Computed values

GGA-PBE run on B2 TiZn (Pm-3m), (110) surface, 6.6 Å film finished: work function φ = 3.88 eV
PBE+D3(BJ) run on orthorhombic Mn2CrO6 (Cmce), two-dimensional structure, 2-layer finished: IP = 7.24 eV